Calculated properties

compound & symmetry & case & theory & remark & result \\
\hline
trigonal PtI3 & P321, #150 & - & HSE06 & - & density of states within about 0.4 eV of the Fermi level 0.401 states/eV per atom \\
trigonal Sr3Fe2PbO9 & P-3m1, #164 & - & HSE06 & - & net magnetic moment 0.53 μB per atom \\
MgZnS2 & P-4m2 & neutral He interstitial, under +1.5% of biaxial strain in the (001) plane, 32-atom cell & GAM & - & computed widest gap near the Fermi level 3.046 eV; computed gap between filled and empty levels 3.046 eV \\
hexagonal BaZnGa & P-6m2, #187 & - & HSE06 & - & density of states within about 0.4 eV of the Fermi level 0.592 states/eV per atom \\
monoclinic InGa2Al2Sb5 & Cm, #8 & (0 1 0) facet, 4.4 Å thick & r²SCAN+SOC & doubtful: it includes the strain energy of another functional's geometry & surface energy 0.46 J/m² \\
tetragonal Nb2WCrC2 & P4mm, #99 & neutral point defect V_C (next to 1 Cr and 5 Nb), cell size N_atoms = 24 & PBEsol & - & density of states within about 0.4 eV of the Fermi level 0.514 states/eV per atom \\
tetragonal Ca2Ag3AlSn4 & P-4m2, #115 & neutral point defect V_Ca, cell size N_atoms = 30 & PBEsol & - & density of states within about 0.4 eV of the Fermi level 0.285 states/eV per atom \\
tetragonal Ti6Rh8NiPd & I4/mmm, #139 & - & r²SCAN & - & density 9.212 g/cm³; mean distance to the nearest neighbour 2.600 Å; lattice constant a 5.980 Å; lattice constant c 12.86 Å; mean distance from Pd to its 12 nearest neighbours 2.856 Å; mean distance from Ni to its 12 nearest neighbours 2.756 Å \\
monoclinic In3Al3N4As2 & Cm, #8 & neutral point defect V_N (next to 3 Al), cell size N_atoms = 36 & PBEsol & - & density of states within about 0.4 eV of the Fermi level 0.165 states/eV per atom \\
Ta4Pt4SiGe3 & Cm & - & r²SCAN+SOC & - & volume 16.0 Å³ per atom \\
monoclinic ZnSnAsSb & Cc, #9 & (0 1 0) facet, 8.6 Å thick & HSE06 & - & computed smallest direct gap 1.299 eV \\
MoSi2-type Ti2Pd & - & (1 0 1) facet, 5.9 Å thick & r²SCAN & - & surface energy 2.20 J/m² \\
tetragonal Ru4Al & I4/m, #87 & - & SOGGA & - & volume 13.4 Å³ per atom \\
trigonal CuZnOS & P3m1, #156 & - & r²SCAN & - & density of states within about 0.2 eV of the Fermi level 0.416 states/eV per atom; mean Fermi velocity 3.620 10⁵ m/s \\
Sc10In3Te3 & P-62m & neutral Sc vacancy (next to 3 In, 10 Sc and 2 Te), 32-atom cell & r²SCAN & - & density of states within about 0.4 eV of the Fermi level 0.840 states/eV per atom \\
tetragonal ScTiAg4 & P4/mmm, #123 & - & LDA & doubtful: it includes the strain energy of another functional's geometry & formation energy -0.19 eV per atom \\
tetragonal SrAg4 & I4/mmm, #139 & (1 0 0) facet, 8.6 Å thick & HSE06 & doubtful & density of states within about 0.2 eV of the Fermi level 0.323 states/eV per atom \\
tetragonal MnCoPd3Ni3 & P4mm, #99 & point defect Zn_Ni (next to 2 Co, 2 Mn, 6 Ni and 2 Pd), substituted fraction x = 1/12 & r²SCAN+rVV10 & - & density of states within about 0.4 eV of the Fermi level 0.704 states/eV per atom; spin polarisation near the Fermi level -53.82 %; net spin moment of the cell 34.62 μB; largest spin moment on one atom 3.846 μB \\
monoclinic Rb2TeBr3ClI2 & Cm, #8 & - & AM05 & doubtful & mean electron effective mass 0.57 electron masses \\
orthorhombic MoCoGe4 & Pmc21, #26 & neutral point defect V_Mo, cell size N_atoms = 24 & PBEsol & - & density of states within about 0.4 eV of the Fermi level 0.453 states/eV per atom \\
PtAuGa2 & P-3m1 & Cu substituting for Au, 1 in 9 & r²SCAN & - & density of states within about 0.4 eV of the Fermi level 0.344 states/eV per atom \\
tetragonal Ca4Sb2S & I-42d, #122 & neutral point defect V_Ca, cell size N_atoms = 28 & MS1 & doubtful & net spin moment of the cell 0.136 μB; largest spin moment on one atom 0.071 μB \\
cubic HInO2 & P213, #198 & neutral point defect V_In, cell size N_atoms = 64 & optB86b-vdW & - & net spin moment of the cell 3.001 μB; largest spin moment on one atom 0.569 μB \\
L12 TiPt3 & Pm-3m, #221 & point defect W_Ti, substituted fraction x = 1/8 & HISS & doubtful & density of states within about 0.4 eV of the Fermi level 0.495 states/eV per atom \\
LaZrGe & P4/nmm & - & HSE06 & - & density of states within about 0.4 eV of the Fermi level 0.914 states/eV per atom \\
double perovskite Ba2DySbO6 & - & - & MS1 & - & net magnetic moment 0.50 μB per atom \\
triclinic TaNbAgF12 & P1, #1 & - & LDA & - & density of states within about 0.4 eV of the Fermi level 0.224 states/eV per atom \\
YAgHfS4 & Imma & - & r²SCAN+D3(BJ)-ATM & doubtful: it includes the strain energy of another functional's geometry & formation energy -1.76 eV per atom \\
rhombohedral IrPt2AgO6 & R3, #146 & - & optB86b-vdW & - & volume 11.9 Å³ per atom \\
monoclinic Y4Sc3InN8 & P2/m, #10 & neutral point defect V_N (site 2 of 4), supercell size: 32 atoms, reference: pure elements & PBEsol & - & formation energy 3.57 eV \\
Co4NiAl3 & R3m & - & PET-OMat-S (machine-learned potential) & - & elastic constant C44 73.40 GPa; Poisson's ratio (Hill average) 0.290; longitudinal speed of sound in a polycrystal 6.110 km/s; transverse speed of sound in a polycrystal 3.322 km/s; elastic Debye temperature 479.3 K \\
tetragonal BaCuAs & I41md, #109 & (1 1 0) facet, 4.7 Å thick & HISS & - & computed band gap 0.82 eV \\